[RPBE ΔSCF on r2SCAN+rVV10 geometries] clean CoSi2(111) surface with Si–Co–Si trilayer termination, surface Co atom (bonded to 7 Si, and to C of the adsorbate; 0.3 Å below the adsorbate-free surface's top heavy atom) beside intact adsorbed CO, θ = 0.91 nm⁻² (remark: its lab check passed, but had no case like this): Co 2p3/2 core-level shift with respect to the substrate line = 0.46 eV
[r2SCAN ΔSCF on r2SCAN+rVV10 geometries] bare Co(0001), surface Co atom (bonded to H and 9 Co, and to As of the adsorbate; 0.1 Å above the adsorbate-free surface's top heavy atom) beside reacted AsH3 (split into As (on Co) and 3 × H (on Co)), coverage 1.19 per nm² (remark: its lab check passed, but had no case like this; other products may be lower; about the mean of a spin-split line): Co 2p3/2 core-level shift with respect to the substrate line = -0.06 eV, Co 2p3/2 core-level shift excluding final-state screening, relative to the same line of the substrate = -0.05 eV, final-state component of the Co 2p3/2 CLS (referenced to the substrate line) = -0.01 eV